Simulation summary

Formula & Space group & Theory & Remark & Formation energy per atom [eV atom⁻¹] & expt. \\
\hline
TiAs4 & Cmmm & rVV10 & - & -0.1 & - \\
MnSi6 & Cmcm & TM & doubtful: it includes the strain energy of another functional's geometry & 0.1 & - \\
Dy2RePt3Si4 & P-4m2 & PBEsol & - & -1.0 & - \\
Ti5WCu4 & P4/mmm & PBEsol & - & 0.0 & - \\
Hf3Sn5C4S2O2 & Pm & MACE-MPA-0 (machine-learned potential) & doubtful: it relaxed to a cell whose proportions differ from the given one's by over 8% & -0.4 & - \\
CaSc2FeS6 & R-3 & WC & doubtful: it includes the strain energy of another functional's geometry & -1.4 & - \\
CaH2O2 & P-3m1 & r2SCAN+rVV10 & - & -2.1 & formation enthalpy = -235.8 kcal/mol (portlandite, 298 K) \\
BaCa2Zn2MgCd & R3m & LAK & doubtful: it includes the strain energy of another functional's geometry & -0.1 & - \\
CsSbF4 & C2 & PBEsol & - & -2.5 & - \\
MnTiCu & P4/nmm & RPA@r2SCAN & - & 0.0 & - \\
ordered InBr0.8I0.2 & C2/m & HSE06 & doubtful: it includes the strain energy of another functional's geometry & -0.7 & - \\
AlAsO4 & C2 & PBEsol & - & -1.9 & AlAsO4 (P3121): formation enthalpy = -1431.1 kJ/mol (298.15 K) \\
Pb5Se4Te & R3m & PET-MAD-S 1.6 (machine-learned potential) & - & -0.5 & - \\
La2PtO4 & I4/mmm & HSE06 & doubtful: it includes the strain energy of another functional's geometry & -2.4 & - \\
Ga2Al2BP5 & R3m & HSE06 & doubtful: it includes the strain energy of another functional's geometry & -0.4 & - \\
Ti3Mo2Cu & P4/mmm & HSE06 & - & 0.0 & - \\